First-principles data

| Formula | System | Theory | Remark | Result |
|---|---|---|---|---|
| a-Ta2O5 (4.7 OH/nm²) | reaction O-H* + Ru(chd)(CO)3 → O-Ru(CO)3(chd·H)* (Ru(chd)(CO)3 = tricarbonyl(1,3-cyclohexadiene)ruthenium), in-plane cell area 1.27 nm², pressure of the gas 10 Pa | transition-state theory on ωB97M-V//r²SCAN+rVV10 | r2SCAN+rVV10 missed its lab check on sticking probabilities; one patch of a glass that a learned potential made; other bonds change too; the slab has a lower form; with estimated vibrations | log10 of the backward rate constant (s⁻¹) at 250 °C 3.8 |
| bare W(110) surface | reaction 2 SiC4H11O3* → SiC4H10O3* + C4H10 + SiH2O3* at a full inhibitor layer of butyltrihydroxysilane (bound by Si(nBu)(OH)3 → SiC4H11O3* + ½ H2; 5.4 per nm²), slab cell with a surface area of 1.48 nm² | transition-state theory on r²SCAN+rVV10 | this method missed its lab check on layers' densities and losses; other bonds change too; the products may lie far above their lowest places | log10 of the backward rate constant (s⁻¹) at 250 °C -10.3 |
| bare Ru(0001) | reaction MoCp2H2 → C10H11Mo* + H* (by C-H scission; MoCp2H2 = bis(cyclopentadienyl)dihydridomolybdenum), 1.01 nm² cell, gas at 10 Pa | transition-state theory on rev-vdW-DF2//r²SCAN+rVV10 | this method missed its lab check on sticking probabilities; crowded by its periodic images | log10 of the backward rate constant (s⁻¹) at 250 °C 7.8; log10 of the fraction of impinging molecules that react at 250 °C 0.0 |
| amorphous Al2O3 with 7.2 OH per nm², carrying the product of O-H* + RuO4 → O-RuO3(OH)* | reaction RuO3(OH)* + H2 → (RuO3(OH)·H2)* (with its H-H bond parted), in-plane cell area 1.11 nm², pressure of the gas 10 Pa | transition-state theory on HSE06-D3(BJ)//r²SCAN+rVV10 | not checked against measurements; one patch of a glass that a learned potential made; the slab has a lower form | log10 of the backward rate constant (s⁻¹) at 250 °C -28.0; log10 of the fraction of impinging molecules that react at 250 °C -2.7 |